Computed values

Q: What does CCSD(T)//ωB97X-D3(BJ) give for the gas-phase dissociative electron attachment e⁻ + PGMEA → CH3CHOC(O)CH3 + CH2OMe⁻ (rearranged) (parent molecule: 1-methoxy-2-propyl acetate) (remark: not checked against measurements)?
A: The thermodynamic threshold energy at 0 K is 1.82 eV.

Task: estimate the r²SCAN-D4//ωB97X-D3(BJ) result for Me-amd⁻ formation by DEA to gaseous Mg(OH)(Me-amd), with Mg(OH) as the neutral co-fragment (Me-amd: N,N'-dimethylacetamidinato) (remark: not checked against measurements).
Answer: thermodynamic threshold energy at 0 K 2.51 eV

Task: estimate the CCSD(T)//ωB97X-D3(BJ) result for the formation of the TiF3(AsH3)⁺/F⁻ ion pair in electron collisions with free TiF4(AsH3) molecules (remark: not checked against measurements; some of this molecule's thresholds have a large triples correction).
Answer: thermodynamic threshold energy at 0 K 9.57 eV

Task: estimate the CCSD(T)//ωB97X-D3(BJ) result for the gas-phase dissociative ionization e⁻ + GaMePh → GaPh + CH3⁺ + 2 e⁻ (remark: not checked against measurements).
Answer: thermodynamic threshold energy at 0 K 11.19 eV

Q: What does r²SCAN-D4//ωB97X-D3(BJ) give for the gas-phase ion-pair formation e⁻ + CuF(hfac) → CuF⁺ + hfac⁻ + e⁻ (hfac: hexafluoroacetylacetonato) (remark: not checked against measurements)?
A: The thermodynamic threshold energy at 0 K is 9.96 eV.

Q: What does CCSD(T)//ωB97X-D3(BJ) give for the gas-phase dissociative ionization e⁻ + HfCp(NH2)2 → HfCp(NH2)⁺ + NH2 + 2 e⁻ (remark: not checked against measurements)?
A: The thermodynamic threshold energy at 0 K is 10.40 eV.

Q: What does ωB97M-V//ωB97X-D3(BJ) give for the gas-phase dissociative ionization e⁻ + BCpMe2 → BCpMe⁺ + CH3 + 2 e⁻ (remark: not checked against measurements)?
A: The thermodynamic threshold energy at 0 K is 8.48 eV.

Q: What does B2GP-PLYP-D3(BJ)//ωB97X-D3(BJ) give for the gas-phase ion-pair formation e⁻ + YCl2(OSiMe3) → YCl2⁺ + OSiMe3⁻ + e⁻ (remark: not checked against measurements)?
A: The thermodynamic threshold energy at 0 K is 9.53 eV.